With rSCAN, we obtain for a 2D form of HfSSe (remark: doubtful) an electron affinity χ of 5.1 eV.
Calculations on S₄Se₄Sn₂WZr (#12) (superlattice with a 1 + 1 repeat) with revPBE yield a computed electronic band gap of 0.0 eV.
Calculations on a 2D form of BrPZn₂ with PET-OMat-S+D3(BJ) (machine-learned potential) yield a formation energy of -0.4 eV atom⁻¹.
Calculations on a 2D form of In₂SSe (bilayer, one layer rotated by 180°, Se at the hollow site) with PBE+D3(BJ) (remark: doubtful) yield an electron affinity χ of 4.9 eV.